An Os_Al center in alpha-alumina (charge +1, spin 1, about C1 symmetry, nucleus: O with 3 Al at 1.90 to 2.07 Å and 1 Os at 1.98 Å, 1.98 Å from the atom with the most spin) was studied in HSE06 (remark: not fully relaxed; the sign means little, as η is near 1), where its ¹⁷O nuclear quadrupole coupling e²Qq/h equals 3.04 MHz and its quadrupole asymmetry parameter equals 0.91.
The Cl_O-N_O complex in baddeleyite (zirconia) (charge +3, spin 1/2, on the O site with 3 Zr at a mean 2.09 Å and the O site with 3 Zr at a mean 2.09 Å, about C1 symmetry, nucleus: O with 1 N at 1.37 Å and 3 Zr at 2.26 to 2.29 Å, 1.37 Å from the atom with the most spin) was studied in r2SCAN on HSE06 geometries, where its ¹⁷O nuclear quadrupole coupling e²Qq/h equals -11.1 MHz and its Voronoi atomic spin population ρ equals 0.134 electrons.